Computed values

formula & system & theory & Wiberg bond index of the Al–As bond to the leaving group & central Al atomic charge (IAO) [e] & IAO charge on the leaving As [e] \\
\hline
first intermediate, Al-As oxidation of AlCl2(H2O)-AsH2 (AlAs cluster) by H2O2, aq. & 3 further explicit waters, etchant at 1 mol/L, multistep oxidation; at this point: with the bond whole and no new group other than water on the metal & ωB97M-V/SMD//B3LYP-D4 & 0.37 & 1.12 & 0.26 \\